Calculated properties

Task: estimate the GGA-PBE result for orthorhombic strontium yttrium oxide (space group #63).
Answer: net magnetic moment 0.00 μB/atom

Task: estimate the GGA-PBE result for cubic NiPS (space group #198).
Answer: density 4.73 g/cm³, energy above competing phases 17 meV/atom, cohesive energy 4.14 eV/atom and states at Fermi level 0.58 per eV per atom

Q: What does r²SCAN give for BaSrV2O6 (space group Fm-3m)?
A: The computed band gap is 0.00 eV.

Q: What does GGA-PBE give for KMnCrF6 (space group F-43m)?
A: The lead of parallel spins over the best other order is 13 meV per magnetic atom.

Q: What does HSEsol give for tetragonal KAuTe₂ (space group #127)?
A: The computed least direct gap is 1.59 eV, the density is 6.19 g/cm³ and the energy above competing phases is -5 meV/atom.

Task: estimate the HSE06+D3 result for rhombohedral Sb₂TeSe₂ (space group #160).
Answer: formation energy -0.22 eV/atom

Task: estimate the r²SCAN result for hexagonal CeRhAs (space group #187).
Answer: density 8.73 g/cm³, cohesive energy 5.32 eV/atom and states at Fermi level 0.607 per eV per atom

Q: What does GGA-PBE give for berdesinskiite (TiV₂O₅)?
A: The largest atomic moment is 1.33 μB, the magnetisation is 0.55 T, the size of the spin polarisation at Fermi level is 90 % and the lead of parallel spins over the best other order is 7 meV per magnetic atom.

Q: What does r²SCAN give for HB3O4 (space group I212121)?
A: The density is 0.93 g/cm³, the energy above competing phases is 60 meV/atom and the cohesive energy is 6.10 eV/atom.

Task: estimate the r2SCAN+U result for monoclinic U₂TiO₆ (space group #15).
Answer: formation energy -3.55 eV/atom

Q: What does r²SCAN give for Y2PdGe6 (space group Amm2)?
A: The computed band gap is 0.00 eV.

Q: What does r2SCAN+rVV10 give for tetragonal V₂FeBeAs₂ (space group #115)?
A: The net magnetic moment is 0.16 μB/atom.

Task: estimate the r²SCAN result for tetragonal LaNi₂GaSi (space group #107).
Answer: net magnetic moment 0.00 μB/atom

Q: What does r²SCAN give for cubic BaMg₂F₆ (space group #227)?
A: The formation energy is -3.83 eV/atom.

Task: estimate the r2SCAN+rVV10 result for Cs2OsBrClF4 (space group Fmm2).
Answer: formation energy -2.15 eV/atom

Q: What does the free ion's multiplets give for monoclinic EuB₃O₆ (space group #15)?
A: The free f ion's effective moment at 300 K is 3.1 μB.